First-principles data

crystal & case & functional & remark & change from the bulk in the spacing between cation layers 1 and 2 (counted from the surface, mean of both faces) [%] & change from the bulk in the spacing between cation layers 2 and 3 (counted from the surface, mean of both faces) [%] \\
\hline
substrate-free HfO2 film 5 cation layers thick, cut parallel to the (111) plane of the cubic Fm-3m crystal & at +1.5% biaxial strain, bare, held to its symmetry & r2SCAN+rVV10 & this method missed its lab check; keeps its phase only while its symmetry is held & -1.6 & 0.3 \\